Simulation summary

transition-state theory on ωB97M-V//r2SCAN+rVV10 run on amorphous SiO2 with 4.1 OH per nm², NH3 adsorbed on a full inhibitor layer of acetic acid (bound by AcOH + OH* → C2H3O2* + H2O; 3.4 per nm²), 1.45 nm² cell, gas at 10 Pa (remark: r2SCAN+rVV10 missed its lab check on layers' densities and losses; one patch of a glass that a learned potential made; the slab has a lower form) finished: common logarithm of the fraction of sites occupied by the intact molecule at equilibrium at 250 °C, disregarding reactions = -7.2
HSE06 ΔSCF on r2SCAN geometries run on a-InGaZnO4 cooled at a rate of 3 × 10¹² K/s, Zn atom (with a share of the trapped electrons; neighbours O at 1.97, 2.04 and 2.16 Å; nearest metal Ga at 2.49 Å; 1.88 Å from the defect) at an O vacancy (charge 0; the missing O was bonded to 1 In, 1 Ga and 2 Zn; nearest metals Ga at 1.6 Å, Zn at 1.9 Å, Zn at 2.5 Å, In at 2.5 Å and Ga at 3.5 Å) (remark: not checked against measurements; a learned potential made the glass) finished: ΔEB(Zn 2p) with respect to the pristine-film Zn average = -0.49 eV
harmonic transition-state theory on r2SCAN+rVV10//rev-vdW-DF2 run on the reaction HCN* → CH* + N* on Ru(0001) precovered with 7.9 F per nm², 1.02 nm² cell (remark: the same calculation in rev-vdW-DF2 missed its lab check on clean surfaces' barriers; the layer rearranges into a higher form than its reference, and a lower one may exist; the barrier may be too low, as DFT didn't follow the whole path; any barrier to entering the layer is left out) finished: log10 of the unblocked reaction probability per gas-surface encounter at 300 °C (no blocking by the layer) = 0.0
r2SCAN run on α-TeO2 (P41212), Ge on Te's site finished: distance between Ge and its nearest neighbor O in the 0 charge state = 1.75 Å, Ge displacement from the ideal lattice site, charge state 0 = 0.53 Å, distance between Ge and its nearest neighbor O in the -2 charge state = 1.93 Å, Ge displacement from the ideal lattice site, charge state -2 = 0.02 Å
RPBE at r2SCAN's lattice run on β-Si3N4 (P6_3/m, no. 176), boron-carbon pair (BSi–CSi), charge 0, C1 symmetry finished: shortest C–N bond length at the defect = 1.356 Å, average B–N bond length over 3 bonds to the defect B = 1.574 Å
HSE06 at r2SCAN's lattice run on 4H-SiC, chlorine-hydrogen pair (Cl_{C}–H_{i}), 4H polytype, charge -1, C1 but nearly Cs symmetry, local vibrational mode: the 3rd highest of 3 finished: harmonic wavenumber ν̃ = 1428 cm^-1
rev-vdW-DF2 run on adlayer of TiCp on N/Ti-terminated TiN(100), 1.34 nm² cell finished: average QTAIM (Bader) charge per adsorbate at 5.2 nm⁻² = 0.19 e
B3LYP-D4/C-PCM run on the second transition state in the aqueous oxidation of the Si-Si bond of Si(SiH3)F2-SiH3 (a cluster model of silicon) by H2O2 with F⁻, 3 further explicit waters, etchant at 1 mol/L, its parts already together, multistep oxidation; at this point: Si-O forms, Si-Si breaks, O-O breaks and 3 H transfers finished: d(Si–Si) for the bond to the leaving group = 2.480 Å, imaginary frequency (absolute value) = 375 cm^-1
PBEsol run on Ta/N co-substituted polar orthorhombic HfO2, Ta at 12.5% of the cation sublattice and N at 6.25% of the anion sublattice, stress-free, one quasi-random Hf28Ta4O60N4 cell, lowest unconstrained path found for polarization reversal in 32 formula units (remark: not checked against measurements) finished: polarization reversal barrier = 58.7 meV per formula unit
scalar-relativistic LDA run on an isolated pair of neutral Rb and Sb atoms, lowest electronic state found, relative to the separate atoms (remark: not checked against measurements) finished: E_int at R = 0.7 Å = 950.0 eV, E_int at R = 0.8 Å = 575.5 eV, E_int at R = 0.9 Å = 357.8 eV, E_int at R = 1 Å = 231.5 eV, E_int at R = 1.1 Å = 154.8 eV, E_int at R = 1.2 Å = 105.6 eV
optB88-vdW//rev-vdW-DF2 run on the reaction IrCl3* + B* → IrCl2* + BCl* on Ir(111) (remark: this method puts whole depositions too far uphill; a bond is so stretched that an adsorbate may be little more than its pieces) finished: ΔrE for separately adsorbed species = -0.96 eV
PBEsol on r2SCAN geometries run on Pt (Fm-3m, no. 225), Si_Pt at the unstable stacking fault along the 1/6[11-2] slip path on (111) (remark: not checked against measurements) finished: E_seg at the site nearest the fault plane, negative for binding = 0.090 eV
r2SCAN run on O vacancy with added NH near the a-HfO2/a-In2O3 interface, 1.0 Å into the amorphous HfO2 from interface 1 (remark: one site in one model; the passivant doesn't stay bonded at the defect; its depth differs with its charge; this method missed its lab check) finished: relaxed O-H bond length, charge +4 = 0.966 Å, harmonic O-H stretch wavenumber, charge state +4 = 3732 cm^-1, O-H stretching-mode wavenumber including anharmonicity, charge state +4 = 3551 cm^-1, harmonic O-D stretching-mode wavenumber in the +4 charge state = 2717 cm^-1, anharmonic ν(O-D), q = +4 = 2621 cm^-1
DD-PBE0 on r2SCAN geometries run on Ru atom inserted into amorphous La2O3, Fermi level at mid-gap (remark: not checked against measurements; a learned potential made the glass) finished: preferred charge state = 3 e
r2SCAN-D4//ωB97X-D3(BJ) run on electron-attachment-induced fragmentation of vapor-phase GeH3Cl into GeH3⁻ and neutral Cl (remark: not checked against measurements) finished: thermodynamic threshold energy at 0 K = 2.47 eV
PBEsol ΔSCF on r2SCAN+rVV10 geometries run on bare CoSi2(111), ending in a Si-Co-Si trilayer, F atom (bonded to Si of the surface; one of 3 alike) of reacted SF4 (split into FS (on Co and Si) and 3 × F (on Si)), coverage 0.91 per nm² (remark: its lab check passed, but had no case like this; other products may be lower) finished: F 1s core-electron binding energy (CEBE) from EF on a scale anchored to one measured line = 684.86 eV